Calculated properties

At the r2SCAN meta-GGA level, Y2Ir2Al3 [C2/m] shows a states at Fermi level with spin-orbit coupling of 0.44 per eV per atom and a cohesive energy with spin-orbit coupling of 5.48 eV/atom. At the r2SCAN+rVV10 level, GaIrSr2 [R3m] shows a states at Fermi level with spin-orbit coupling of 0.63 per eV per atom. According to r2SCAN meta-GGA, AuSe2 [P21/m] has a states at Fermi level with spin-orbit coupling of 0.04 per eV per atom. According to r2SCAN meta-GGA, ZnAu4Sc2Y [R-3m] has a states at Fermi level with spin-orbit coupling of 0.35 per eV per atom. According to r2SCAN+rVV10, PuInOTe2 [P4/nmm] has a states at Fermi level with spin-orbit coupling of 0.68 per eV per atom. At the r2SCAN meta-GGA level, SnAgLa2 [P4/mmm] shows a states at Fermi level with spin-orbit coupling of 0.70 per eV per atom. At the r2SCAN meta-GGA level, Pt6Y5 [Cmmm] shows a states at Fermi level with spin-orbit coupling of 0.64 per eV per atom and a cohesive energy with spin-orbit coupling of 5.89 eV/atom. At the r2SCAN meta-GGA level, Pt3MgSr2As4 [P-4m2] shows a states at Fermi level with spin-orbit coupling of 0.26 per eV per atom. According to r2SCAN meta-GGA, Sr2Mg5Au3 [Cmc21] has a states at Fermi level with spin-orbit coupling of 0.52 per eV per atom. According to r2SCAN meta-GGA, SnRu5Ta2B2 [P4/mbm] has a states at Fermi level with spin-orbit coupling of 0.28 per eV per atom. At the r2SCAN+rVV10 level, Bi4NiPa2 [P-4m2] shows a states at Fermi level with spin-orbit coupling of 1.35 per eV per atom. At the r2SCAN meta-GGA level, BaPd3Sb [Imma] shows a states at Fermi level with spin-orbit coupling of 0.34 per eV per atom.